DFT results

| compound | symmetry | case | functional | result |
|---|---|---|---|---|
| trigonal Sn<sub>4</sub>S<sub>5</sub>Se<sub>3</sub> | No. 156 | - | GLLB-SC | hole effective mass (harmonic mean over directions) 0.578 m_0 |
| Pd3CoB4 | Pm | on the lattice of Fe3CoB4 | PBE | computed E<sub>g</sub> 0.00 eV |
| NaYF2I2 | R3m | - | r²SCAN+rVV10+SOC | computed E<sub>g</sub> 0.42 eV |
| Nowotny–Juza ZnLiP | - | - | GW (G₀W₀@PBE) | computed lowest direct bandgap 2.477 eV |